First-principles data

| Formula | Case | Functional | Remark | Quadrupole coupling C_Q of ⁷¹Ga [MHz] |
|---|---|---|---|---|
| amorphous InGaZnO₄ | Ga atom (bonded to 4 O; 3.11 Å from the defect) at interstitial H (charge -1; as H on metal; nearest metals Ga at 1.6 Å, Zn at 1.8 Å, Zn at 2.9 Å, Ga at 3.1 Å and Zn at 3.5 Å) | LAK on r²SCAN geometries | such values missed their lab check; a learned potential made the glass; usually not the lowest form at this charge; includes a lasting rearrangement of the glass | 27.0 |